With DD-PBE0 on HSE06 geometries, we obtain for Ta$_{\mathrm{Ga}}$ in GaAs (charge 0, spin 1, about Td symmetry, nucleus: As with 4 Ga at 2.45 to 2.46 Å, 6.2 Å from the atom with the most spin, mean of 12 alike) (remark: the isotropic part lacks core polarization) a ⁷⁵As isotropic hyperfine coupling constant a$_{iso}$ of 5.14 MHz and a ⁷⁵As anisotropic HFCC (A∥ − A$_{iso}$)/2 of 0.49 MHz.